Task: estimate the SevenNet-0+D3(BJ) (machine-learned potential) result for an atomically thin sheet of Bi2Te3 (2L, θ = 0°, Te aligned over a deeper Te atom).
Answer: bilayer binding energy 0.409 J m⁻²

Task: estimate the PBE+D3(BJ) result for an atomically thin sheet of In2TeSe (two monolayers stacked with a 180° twist, selenium above tellurium).
Answer: bilayer binding energy 0.185 J m⁻²

Task: estimate the r²SCAN+D3(BJ) result for an atomically thin sheet of BiSbSe3 (double layer, interlayer rotation 180°, Se over a subsurface Se site).
Answer: bilayer binding energy 0.310 J m⁻²

Task: estimate the rVV10 result for an atomically thin sheet of SnSb2Te4 (double layer, interlayer rotation 180°, Te over a subsurface Te site).
Answer: bilayer binding energy 0.408 J m⁻²

Task: estimate the PET-OMAD-S+D3(BJ) (machine-learned potential) result for an atomically thin sheet of InGaTe2 (two monolayers stacked with a 180° twist, tellurium above indium).
Answer: bilayer binding energy 0.497 J m⁻²

Task: estimate the DFT (LDA) result for an atomically thin sheet of HfSSe (double layer, interlayer rotation 180°, S–S eclipsed across the interface).
Answer: bilayer binding energy 0.170 J m⁻²

Task: estimate the PET-OMAD-S+D3(BJ) (machine-learned potential) result for an atomically thin sheet of MoSe2 (parallel-stacked bilayer, Se on top of Mo).
Answer: bilayer binding energy 0.837 J m⁻²

Task: estimate the PBE+D3(BJ) result for an atomically thin sheet of InGaSSe (two monolayers stacked with a 180° twist, selenium above sulfur).
Answer: bilayer binding energy 0.197 J m⁻²

Task: estimate the PET-OMAD-S+D3(BJ) (machine-learned potential) result for an atomically thin sheet of In2SeS (two monolayers stacked with a 180° twist, sulfur above selenium).
Answer: bilayer binding energy 0.305 J m⁻²

Q: What does PBE+D3(BJ) give for an atomically thin sheet of BiSbSeTe2 (two monolayers stacked with a 180° twist, tellurium above selenium)?
A: The bilayer binding energy is 0.414 J m⁻².

Task: estimate the r²SCAN+D3(BJ) result for an atomically thin sheet of Al2SeS (parallel-stacked bilayer with Se in the hollow position).
Answer: bilayer binding energy 0.237 J m⁻²

Task: estimate the PET-MAD-S 1.6 (machine-learned potential) result for an atomically thin sheet of GeBi2SeTe3 (bilayer, one layer rotated by 180°, Se over deeper-lying Te) (remark: doubtful: it includes the strain energy of another functional's geometry).
Answer: bilayer binding energy 0.118 J m⁻²

Q: What does PBE+D3(BJ) give for an atomically thin sheet of WS2 (double layer, interlayer rotation 180°, S–S eclipsed across the interface)?
A: The bilayer binding energy is 0.367 J m⁻².

Task: estimate the rev-vdW-DF2 result for an atomically thin sheet of MoTe2 (parallel-stacked bilayer, Te on top of Te).
Answer: bilayer binding energy 0.204 J m⁻²

Task: estimate the PBE+D3(BJ) result for an atomically thin sheet of ScGaS3 (parallel-stacked bilayer, S on top of S).
Answer: bilayer binding energy 0.233 J m⁻²

Q: What does PBE+D3(BJ) give for an atomically thin sheet of Ga2TeSe (two monolayers stacked with a 180° twist, tellurium above gallium)?
A: The bilayer binding energy is 0.297 J m⁻².

Q: What does PBE+D3(BJ) give for an atomically thin sheet of CdCl2 (double layer, interlayer rotation 180°, Cl–Cl eclipsed across the interface)?
A: The bilayer binding energy is 0.120 J m⁻².

Task: estimate the r²SCAN+D3(BJ) result for an atomically thin sheet of SnSe2 (parallel-stacked bilayer, Se on top of Se).
Answer: bilayer binding energy 0.171 J m⁻²

Task: estimate the vdW-DF-cx result for an atomically thin sheet of GaSe (parallel-stacked bilayer, Se on top of Se).
Answer: bilayer binding energy 0.198 J m⁻²

Task: estimate the r²SCAN+rVV10 result for an atomically thin sheet of BP (parallel-stacked bilayer, B on top of B).
Answer: bilayer binding energy 0.176 J m⁻²

Task: estimate the PBE+D3(BJ) result for an atomically thin sheet of WSeTe (parallel-stacked bilayer with Te in the hollow position).
Answer: bilayer binding energy 0.583 J m⁻²

Q: What does LDA+SOC give for an atomically thin sheet of BSb (parallel-stacked bilayer, Sb on top of Sb)?
A: The bilayer binding energy is 0.067 J m⁻².

Q: What does PET-MAD-S 1.6+D3(BJ) (machine-learned potential) give for an atomically thin sheet of Sb2Se2Te (parallel-stacked bilayer, Se on top of Se)?
A: The bilayer binding energy is 0.359 J m⁻².

Q: What does DFT (LDA) give for an atomically thin sheet of InTe (double layer, interlayer rotation 180°, Te–Te eclipsed across the interface)?
A: The bilayer binding energy is 0.069 J m⁻².

Q: What does DFT (LDA) give for an atomically thin sheet of ZrS2 (double layer, interlayer rotation 180°, S over a subsurface S site)?
A: The bilayer binding energy is 0.178 J m⁻².

Q: What does PET-OMat-S+D3(BJ) (machine-learned potential) give for a sheet of Bi2Se3 (two layers, parallel, Se over Se)?
A: The bilayer binding energy is 0.182 J m⁻².

Q: What does PET-MAD-S 1.6+D3(BJ) (machine-learned potential) give for an atomically thin sheet of PtS2 (parallel-stacked bilayer, S on top of Pt)?
A: The bilayer binding energy is 0.457 J m⁻².

Task: estimate the PBE+D3(BJ) result for a sheet of GaTe (two layers, turned 180°, Te over Te).
Answer: bilayer binding energy 0.188 J m⁻²

Task: estimate the PBE+D3(BJ) result for an atomically thin sheet of ScSbSeTe2 (two monolayers stacked with a 180° twist, selenium above scandium).
Answer: bilayer binding energy 0.370 J m⁻²

Task: estimate the PBE+D3(BJ) result for an atomically thin sheet of SnS2 (two monolayers stacked with a 180° twist, sulfur above tin).
Answer: bilayer binding energy 0.300 J m⁻²

Q: What does PET-MAD-S 1.6+D3(BJ) (machine-learned potential) give for an atomically thin sheet of Hf2N2IBr (parallel-stacked bilayer, I on top of Br)?
A: The bilayer binding energy is 0.236 J m⁻².

Task: estimate the rev-vdW-DF2 result for an atomically thin sheet of PbBr2 (parallel-stacked bilayer, Br on top of Br).
Answer: bilayer binding energy 0.092 J m⁻²